Task: estimate the DFT (LDA) result for perovskite-type SrHfO3 in which tin replaces 4 of the hafnium atoms in 8 formula units (single SQS, zero stress, space group P-1, pseudocubic axes a ≤ b ≤ c) (remark: not checked against measurements).
Answer: lattice parameter a 4.016 Å, lattice parameter b 4.023 Å, length of lattice vector c 4.025 Å, V_f.u. 65.03 Å³, average cation–anion–cation bond angle between linked octahedra 156.2 degrees and greatest deviation of any interaxial angle from 90° 0.4 degrees